formula	system	theory	remark	electronic energy of the third intermediate relative to the separated reactants (adduct) [kJ/mol]	electronic energy of the fourth transition state relative to the separated reactants (Si-O breaks and H transfer) [kJ/mol]	electronic energy of the product complex relative to the separated reactants [kJ/mol]
SiON wet-etch step in which H$_3$PO$_4$ and H$_3$O⁺ jointly cleave the Si-O bond of the model cluster Si(NH$_2$)$_3$-OSiH$_3$ in water	associative mechanism, 3 additional explicit waters, preformed etchant complex at 1 mol/L	ωB97M-V/SMD//B3LYP-D4	this method missed its lab check	-244.9	-168.4	-184.9